Simulation summary

| Crystal | Symmetry | Case | Method | Band gap used in the calculation (HSE06 with spin-orbit coupling) [eV] |
|---|---|---|---|---|
| Sr2MgBi2 | Cmc21, No. 36 | temperature: 600, bands: hse06, carriers: holes, doping: 19 | r2SCAN's bands fitted to HSE06's (with spin-orbit coupling) | 0.47 |